{"formula": "V6RuGa", "sg": "Pm-3", "xc": "DFT (r2SCAN)", "interband ε2 (0.5 eV)": 106, "interband ε2 (0.75 eV)": 83, "interband ε2 (1 eV)": 70, "interband ε2 (1.25 eV)": 61, "interband ε2 (1.5 eV)": 46, "interband ε2 (2 eV)": 29}
{"formula": "Ca-Cu-Zn-Al compound Ca₂Cu₄Zn₃Al", "sg": "P4̄m2", "xc": "DFT (r2SCAN)", "interband ε2 (3 eV)": 3.7, "interband ε2 (5 eV)": 4.5}
{"formula": "SrCu8As4", "sg": "I4/m", "xc": "DFT (r2SCAN)", "interband ε2 (3 eV)": 13, "interband ε2 (5 eV)": 6.9}
{"formula": "Ta-W-Mo compound Ta₆WMo₅", "sg": "Immm", "xc": "DFT (r2SCAN)", "interband ε2 (3 eV)": 19, "interband ε2 (5 eV)": 19}
{"formula": "Ca3AuZn", "sg": "C2/m", "xc": "DFT (r2SCAN)", "interband ε2 (0.5 eV)": 86, "interband ε2 (0.75 eV)": 49, "interband ε2 (1 eV)": 33, "interband ε2 (1.25 eV)": 18, "interband ε2 (1.5 eV)": 14, "interband ε2 (2 eV)": 6.9}
{"formula": "Sr-Sc-Mg-In compound SrScMg₂In₄", "sg": "R3̄m", "xc": "DFT (r2SCAN)", "interband ε2 (0.5 eV)": 46, "interband ε2 (0.75 eV)": 24, "interband ε2 (1 eV)": 30, "interband ε2 (1.25 eV)": 31, "interband ε2 (1.5 eV)": 33, "interband ε2 (2 eV)": 25}
{"formula": "Sr-Mg-Ag-In compound SrMg₄AgIn₂", "sg": "R3̄m", "xc": "DFT (r2SCAN)", "interband ε2 (0.5 eV)": 37, "interband ε2 (0.75 eV)": 52, "interband ε2 (1 eV)": 42, "interband ε2 (1.25 eV)": 39, "interband ε2 (1.5 eV)": 46, "interband ε2 (2 eV)": 34}
{"formula": "ClI₅Ru₂", "sg": "Amm2", "xc": "r²SCAN+rVV10", "interband ε2 (0.5 eV)": 2.5, "interband ε2 (0.75 eV)": 2.6, "interband ε2 (1 eV)": 1.4, "interband ε2 (1.25 eV)": 2.1, "interband ε2 (1.5 eV)": 4.2, "interband ε2 (2 eV)": 5.9}